In5Te6 (C2/m, monoclinic), neutral Te-site vacancy (V_{Te}) (site 2 of 2), supercell size: 33 atoms, chemical potential limit: In-rich | SevenNet-l3i5 (machine-learned potential) | formation energy: 0.34 eV
Mg4LaGa3 (P4/mmm, tetragonal), neutral antisite Ga on the Mg sublattice (Ga_{Mg}), 32-atom cell, μ_i = μ_i(pure element) | r2SCAN | formation energy: -0.06 eV
Rb2CuAgZn2S4 (C2/m) | optB88-vdW | calculated band gap: 2.10 eV
TlCdAsBr6(11-20) surface (P312, trigonal), film thickness 3.5 Å | HSE06 | calculated smallest direct gap: 2.918 eV